Calculated properties

When ScZrN [P3m1] is calculated with PET-OMAD-S (machine-learned potential), the bulk elastic modulus is 119 GPa.
When BaCaLi2P2 [P-3m1] is calculated with r²SCAN-L, the volume per atom is 21.7 Å^3/atom.
When Sr2Lu2Cu2Se3S3 [Cm] is calculated with GGA-PBEsol, the volume per atom is 21.6 Å^3/atom.
We ran r²SCAN on NbCoSi [F-43m, #216] (+3% uniaxial deformation along [111]) (remark: without LO-TO splitting) and found that its highest optical phonon frequency at Γ is 335 cm^-1.
We ran r²SCAN on ZnGaAlS2O2 [C2, #5] (remark: without LO-TO splitting) and found that its highest optical phonon frequency at Γ is 705 cm^-1.
When Ag2RuBr6 [R-3, #148] is calculated with GGA-PBEsol (remark: doubtful: it includes the strain energy of another functional's geometry), the ΔH_f is -0.43 eV/atom.
We ran evGW0@PBEsol on CsZnBiF6 [P312, #149] and found that its calculated E_g (direct) is 8.076 eV.
When LaGaAl3 [I4mm, #107] is calculated with GGA-PBEsol, the lowest optical-branch frequency at the BZ center (negative for an imaginary mode) is 100.5 cm^-1, the phonon resistivity ρ_ph perpendicular to c at room temperature is 21.57 μΩ·cm, the c-axis ρ_e-ph at room temperature is 14.29 μΩ·cm, the electron-phonon interaction constant lambda is 0.423 and the electronic mean free path at room temperature is 7.434 nm.
When ScInAl2N4 [C2/m, #12] (+1.6% equibiaxial strain in (100)) is calculated with mBJ, the calculated E_g (direct) is 2.909 eV.
We ran LDA on Nb5Mn [Cmmm] and found that its electronic density of states near the Fermi level (within about 0.2 eV) is 0.987 states/eV per atom.
When CsK2InCl6 [R3, #146] (+2% equibiaxial strain in (0001)) is calculated with r²SCAN, the strain along the (0001) plane normal is -2.694 %.
We ran r²SCAN on FeGe2 [I4/mcm, #140] (at a pressure of 6 GPa) and found that its net magnetic moment μ is 0.48 μB per atom.
When V8Pt [I4/mmm, #139] is calculated with AM05 (remark: doubtful: it includes the strain energy of another functional's geometry), the ΔH_f is -0.20 eV/atom.
We ran PET-OMat-S (machine-learned potential) on Ta4CoSi [I422] (-1.6% uniaxial strain along [110]) and found that its lowest optical-branch frequency at the BZ center (negative for an imaginary mode) is 74.59 cm^-1.
We ran optPBE-vdW on B2Sc3N5 [R3m, #160] (remark: doubtful) and found that its electron effective mass m* is 1.92 mₑ.
We ran OFR2 on Pd2P [Fm-3m, #225] (at the lattice parameters of Cu2P) and found that its electronic density of states near the Fermi level (within about 0.2 eV) is 0.598 states/eV per atom and its Fermi velocity averaged over the Fermi surface is 6.322 10⁵ m/s.